{"formula": "bare Ta(110)", "case": "S atom (bonded to H and C, and to 2 Ta of the surface) of intact adsorbed EtSH, coverage 0.81 per nm²", "xc": "RPBE ΔSCF on r2SCAN+rVV10 geometries", "remark": "not checked against measurements; at best metastable, as a reacted form is lower", "core-level S 2p3/2 binding-energy shift (relative to S bonded to H and C in gaseous EtSH, after adding the adsorbate-free surface's work function) [eV]": -0.72}
{"formula": "clean Co(0001) surface", "case": "S atom (bonded to 2 C, and to Co of the surface) of intact adsorbed thiophene, adsorbed at an areal density of 1.19/nm²", "xc": "r2SCAN ΔSCF on r2SCAN+rVV10 geometries", "remark": "not checked against measurements; at best metastable, as a reacted form is lower", "core-level S 2p3/2 binding-energy shift (relative to S bonded to 2 C in gaseous thiophene, after adding the adsorbate-free surface's work function) [eV]": -1.37, "initial-state part of the S 2p3/2 shift (relative to S bonded to 2 C in gaseous thiophene, after adding the adsorbate-free surface's work function) [eV]": 1.75, "final-state (screening) part of the S 2p3/2 shift (relative to S bonded to 2 C in gaseous thiophene, after adding the adsorbate-free surface's work function) [eV]": -3.12}